Cd2GeTe4 (space group I-4), on the lattice of Hg2GeTe4 | HSEsol | lowest q = 0 optical phonon frequency ν_opt (minus sign if imaginary): 44.97 cm⁻¹
Mg2CdZn3O6 (space group #156), under biaxial strain of -1.6% in the (10-10) plane | DFT (PBEsol) | lowest q = 0 optical phonon frequency ν_opt (minus sign if imaginary): 64.30 cm⁻¹ | mean clamped-ion dielectric constant: 4.768 | isotropically averaged refractive index n(λ → ∞): 2.184
MnRu2Bi (space group Fm-3m), on the lattice of MnRu2Sb | SevenNet-0 (machine-learned potential) | lowest q = 0 optical phonon frequency ν_opt (minus sign if imaginary): 122.0 cm⁻¹
Ru3Zn (space group #187) | DFT (r2SCAN) | lowest q = 0 optical phonon frequency ν_opt (minus sign if imaginary): 96.67 cm⁻¹
SbGa2Al3As6 (space group #156) | DFT (r2SCAN) | lowest q = 0 optical phonon frequency ν_opt (minus sign if imaginary): -32.34 cm⁻¹
Cs2PdH4 (space group #136) | DFT (r2SCAN) | lowest q = 0 optical phonon frequency ν_opt (minus sign if imaginary): 32.72 cm⁻¹ | mean clamped-ion dielectric constant: 2.787 | isotropically averaged refractive index n(λ → ∞): 1.669 | n_e − n_o: 0.016
Y3AgO6 (space group #10) | MACE-MPA-0 (machine-learned potential) | lowest q = 0 optical phonon frequency ν_opt (minus sign if imaginary): -132.7 cm⁻¹
chalcopyrite CuInS2 (space group I-42d), +1% biaxial strain in the (001) plane | DFT (PBEsol) | lowest q = 0 optical phonon frequency ν_opt (minus sign if imaginary): 72.49 cm⁻¹
Al3As2Sb (space group #156) | DFT (PBEsol) | lowest q = 0 optical phonon frequency ν_opt (minus sign if imaginary): 35.28 cm⁻¹ | direction-averaged lattice contribution to the thermal conductivity at room temperature: 22.44 W/(m·K) | κ_lat ⊥ c at room temperature: 27.19 W/(m·K) | mean κ_lat of the monoisotopic crystal at room temperature: 22.59 W/(m·K)
1T-NbTe2 (space group P-3m1), -1% uniaxial strain along [1-100] | rev-vdW-DF2 | lowest q = 0 optical phonon frequency ν_opt (minus sign if imaginary): 106.3 cm⁻¹
anti-ThCr2Si2-type La2BiO2, under biaxial strain of -0.8% in the (001) plane | DFT (r2SCAN) | lowest q = 0 optical phonon frequency ν_opt (minus sign if imaginary): 60.91 cm⁻¹
Cs2Cd2SPo2 (space group #12) | DFT (PBEsol) | lowest q = 0 optical phonon frequency ν_opt (minus sign if imaginary): 30.77 cm⁻¹
RbNaMg2As2 (space group #99) | MACE-MPA-0 (machine-learned potential) | lowest q = 0 optical phonon frequency ν_opt (minus sign if imaginary): 57.30 cm⁻¹
Pd3Bi (space group Pmmn), on the lattice of Pd3Sn | DFT (PBEsol) | lowest q = 0 optical phonon frequency ν_opt (minus sign if imaginary): 72.66 cm⁻¹
In5Sb3Te3 (space group #25) | DFT (r2SCAN) | lowest q = 0 optical phonon frequency ν_opt (minus sign if imaginary): 23.88 cm⁻¹
ZrNbSb (space group #139), under biaxial strain of +2% in the (100) plane | DFT (r2SCAN) | lowest q = 0 optical phonon frequency ν_opt (minus sign if imaginary): 81.41 cm⁻¹